[r2SCAN+rVV10] distorted cubic TaN(100) without adsorbates, surface N atom (bonded to 4 Ta, and to Sn of the adsorbate; 0.3 Å above the adsorbate-free surface's top heavy atom) beside intact adsorbed Sn(NMe2)4, coverage 0.65 per nm² (remark: the thin slab distorts; the surface is metastable, as it has a lower form; at best metastable, as a reacted form is lower): min. N-Ta bond distance = 2.19 Å, longest N–Ta bond = 2.27 Å, length of the N-Sn bond to the adsorbed species = 2.27 Å